r2SCAN+rVV10 run on H-covered Ru(0001) (θ = 1 ML, fcc sites), surface Ru atom (bonded to 2 H and 9 Ru; 0.1 Å below the adsorbate-free surface's top heavy atom) beside intact adsorbed NH2, surface coverage 0.99 nm⁻² (remark: at best metastable, as a reacted form is lower; a bond of the surface opens) finished: shortest bond length Ru-H = 1.88 Å, longest bond length Ru-H = 1.89 Å, shortest bond length Ru-Ru = 2.52 Å, longest bond length Ru-Ru = 2.73 Å
r2SCAN+rVV10 run on bare RuAl(110) surface, surface Ru atom (bonded to 2 H, 6 Al and 4 Ru; 0.1 Å above the adsorbate-free surface's top heavy atom; one of 3 alike) beside reacted trisilylamine (split into H4NSi3 (on Al and Ru) and 5 × H (on Ru)), surface coverage 1.00 nm⁻² (remark: other products may be lower) finished: shortest bond length Ru-H = 1.83 Å, longest bond length Ru-H = 1.84 Å, shortest bond length Ru-Al = 2.56 Å, longest bond length Ru-Al = 2.65 Å, shortest bond length Ru-Ru = 2.84 Å, longest bond length Ru-Ru = 3.06 Å